bare Co(0001) slab, recoil ejection of Co from the surface, momentum imparted at polar angle 25° from the outward normal, azimuth random among open directions, to the outermost Co (9 Co–Co bonds to the surface), cell area 0.63 nm², T = 0 K | r2SCAN molecular dynamics (remark: not checked against measurements) | estimated outward translational energy of the desorbed Co atom after a recoil of 7.9 eV: 0.10 eV | estimated outward translational energy of the desorbed Co atom after a recoil of 8.334 eV: 0.48 eV | estimated outward translational energy of the desorbed Co atom after a recoil of 9.541 eV: 1.57 eV